Calculated properties

At the PBEsol level, a slab cut parallel to the (100) plane of HfTi2Al2 (approximately 7 Å thick, indexed in the unit cell of the ordered structure) shows a near-Fermi-level density of states (DOS, window half-width ≈ 0.2 eV) of 1.257 states/eV per atom.